Computed values

1. SrMgAu2Zn [C2]: DFT (PBEsol) unit cell dimension a 5.917 Å, cell parameter along the b axis 12.34 Å, cell parameter along the c axis 4.033 Å, calculated density 8.791 g cm⁻³, average nearest-neighbor distance ⟨dNN⟩ 2.732 Å, mean interatomic distance between gold and its 5 nearest neighbouring atoms 2.787 Å
2. trigonal TaSn2 [P3112], neutral Sn vacancy (V(Sn)), 27-atom cell, Ta-rich growth conditions: DFT (r2SCAN) energy of formation 0.94 eV
3. trigonal Cd3Zn5S6Te2 [P3m1], substitutional I impurity at the S site (I(S)) (site 2 of 6), 1-in-18 replacement: DFT (LDA) (remark: doubtful: it includes the strain energy of another functional's geometry) substitution energy E_sub 1.40 eV
4. trigonal In2GaNSb2 [P3m1], (11-20) surface plane, 10.3 Å thick layer: DFT (r2SCAN) E_vac − E_VBM 4.56 eV